{"formula": "Ag₅Au₄Sn₃", "sg": "P3m1", "xc": "MACE-MPA-0 (machine-learned potential)", "remark": "without LO-TO splitting", "highest Γ-point phonon frequency [cm^-1]": 128}
{"formula": "CeNi4Cd", "sg": "F-43m", "xc": "GGA-PBE", "remark": "without LO-TO splitting", "highest Γ-point phonon frequency [cm^-1]": 283}